First-principles data

At the LDA level, As_Te (site 2 of 3) in Cd3SeTe2 (#21) (As doping level: 25%) shows a calculated widest band gap in the vicinity of the Fermi level of 0.386 eV and a calculated energy gap between occupied and unoccupied states of 0.000 eV. According to HSE06+D3(BJ), I_S (site 2 of 4) in HfZr3S8 (#10) (1 of 24 replaced) has a calculated widest band gap in the vicinity of the Fermi level of 1.466 eV and a calculated energy gap between occupied and unoccupied states of 0.000 eV. At the HSE06 level, neutral Li_i in Cu2MnSiSe4 (#121) (32-atom supercell) (remark: doubtful: the moment doesn't fit the electron count, so bands are partly filled on this k-mesh) shows a calculated widest band gap in the vicinity of the Fermi level of 1.462 eV, a calculated energy gap between occupied and unoccupied states of 0.000 eV, a M_tot per cell of 19.25 μB and a highest spin magnetic moment among all atomic sites of 4.432 μB. According to HSE06, WMoSeTe3 (P-6m2) has a calculated widest band gap in the vicinity of the Fermi level of 0.808 eV and a calculated energy gap between occupied and unoccupied states of 0.808 eV. At the HSE06+D3(BJ) level, In3Ga3S2Te4 (#8) shows a calculated widest band gap in the vicinity of the Fermi level of 1.581 eV and a calculated energy gap between occupied and unoccupied states of 1.581 eV. At the HSE06 level, In2GaAl3P6 (#156) shows a calculated widest band gap in the vicinity of the Fermi level of 1.882 eV and a calculated energy gap between occupied and unoccupied states of 1.882 eV. According to HSE12s, P_O (site 2 of 2) in ScInO3 (#146) (1 of 24 replaced) (remark: doubtful) has a calculated widest band gap in the vicinity of the Fermi level of 1.596 eV. At the HSE06 level, NaH4AsO5 (#11) shows a calculated widest band gap in the vicinity of the Fermi level of 6.050 eV and a calculated energy gap between occupied and unoccupied states of 6.050 eV.